Formula & Symmetry & Case & Method & Remark & Result \\
\hline
Ca$_{2}$Ga$_{2}$H$_{2}$O$_{8}$Si & I$\bar{4}$2m & - & r²SCAN & - & Fröhlich binding energy for holes 843 meV; electron polaron binding energy (Fröhlich model) 144 meV \\
ScGaO3 & R-3 & electrons & HSE06 + SOC & - & absolute Seebeck coefficient S(T = 600 K) at doping level N = 1e+18 cm⁻³ -825 μV/K; absolute Seebeck coefficient S(T = 600 K) at doping level N = 1e+19 cm⁻³ -627 μV/K; absolute Seebeck coefficient S(T = 600 K) at doping level N = 1e+20 cm⁻³ -428 μV/K; absolute Seebeck coefficient S(T = 600 K) at doping level N = 1e+21 cm⁻³ -230 μV/K \\
BaCr$_{5}$S$_{8}$ & C2/m & - & r²SCAN & has imaginary modes & frequency of the most unstable phonon mode -23 cm⁻¹; max. phonon frequency 377 cm⁻¹ \\
BiO$_{6}$Sr$_{4}$ & R$\bar{3}$c & - & r²SCAN & - & rms displacement of Sr along c at 298 K 0.087 Å; 298 K rms displacement ⟨u_⊥c²⟩^(1/2) of strontium atoms 0.095 Å; rms displacement of Bi along c at 298 K 0.063 Å; 298 K rms displacement ⟨u_⊥c²⟩^(1/2) of bismuth atoms 0.075 Å; rms displacement of O along c at 298 K 0.100 Å; 298 K rms displacement ⟨u_⊥c²⟩^(1/2) of oxygen atoms 0.122 Å \\